Simulation summary

titanium vanadium fluoride (TiVF6) in Fm-3m | r²SCANh | net moment: 0.00 μB/atom
sodium lanthanum europium hydride (NaLaEuH6) in P3 | DFT-r2SCAN | net moment: 0.78 μB/atom
Sc2Os3Al in P63/mmc | DFT-r2SCAN | net moment: 0.00 μB/atom
thallium chromium vanadium chloride (Tl2CrVCl6) in C2/m | DFT-r2SCAN | net moment: 0.00 μB/atom
rhodium vanadium oxide (RhVO4) in Cmmm | DFT-r2SCAN | net moment: 0.03 μB/atom
Zr3Nb2GaAl3 intermetallic in P63/mcm | DFT-r2SCAN | net moment: 0.00 μB/atom
BNi4P in P4/mmm | DFT-r2SCAN | net moment: 0.00 μB/atom
lanthanum cobalt antimonide (LaCoSb2) in P4/nmm | DFT-PBE | net moment: 0.00 μB/atom
LiMn(SO4)F in P-1 | DFT-r2SCAN | net moment: 0.00 μB/atom
titanium vanadium silicide (TiV2Si3) in P63/mmc | DFT-r2SCAN | net moment: 0.00 μB/atom
Zr3Nb6Ga intermetallic in P4/mmm | DFT-PBE | net moment: 0.00 μB/atom
InNbO3 in Fd-3m | DFT-r2SCAN | net moment: 0.00 μB/atom
BrCl in Pbam | r²SCAN+rVV10 | net moment: 0.00 μB/atom
Fe3Li3O12Te2 in P1 | DFT-r2SCAN | net moment: 0.25 μB/atom
HNZr in Cmce | DFT-r2SCAN | net moment: 0.00 μB/atom
titanium manganese hydride (Ti6Mn7H2) in C2 | DFT-r2SCAN | net moment: 0.36 μB/atom